Calculated properties

r²SCAN predicts that extra O atom at an interstitial site near the amorphous HfO2/amorphous In2O3 interface (at a depth of 5.0 Å in amorphous In2O3 from interface 2, bonded to 2 In + 1 O for q = +2 and to 3 In for q = -2) (remark: one site in one model; the glass itself may hold the carrier; includes a wider rearrangement of the stack; the defect moves or rebonds away from this site; not converged with the cell's size; its depth differs with its charge; the same calculation in HSE06 missed its lab check) has a Fermi level above the amorphous In2O3 VBM at which charge states +2 and 0 have equal formation energy of 0.74 eV.